Computed values

Crystal	Space group	Method	Remark	Energy of mixing from NbB2 and NbC2 in the P63/mmc structure [meV/atom]
NbBC	P-6m2	HISS	doubtful: the cell and its end members may not have kept one structure	-283.6